First-principles data

## dissociation of adsorbed Mo(NH2)F into adsorbed Mo(NH)F and H on Mo/N-terminated β-Mo2N(001)
harmonic transition-state theory on RPBE//rev-vdW-DF2 results
remark: the program warned about an electronic state
log₁₀ of the forward rate constant kf (s⁻¹) at 200 °C: 2.6
log₁₀ of the forward rate constant kf (s⁻¹) at 300 °C: 4.5
log₁₀ of the forward rate constant kf (s⁻¹) at 400 °C: 5.8
lg(k_rev/s⁻¹) at 300 °C, site-normalised, unit coverages: 1.4

## gaseous Ga(py)Br3, from the crystal with space group P21/c, 4 formula units per primitive cell
rev-vdW-DF2 results
dipole moment: 8.81 D
average Ga–Br bond length: 2.321 Å
average Ga–N bond length: 2.061 Å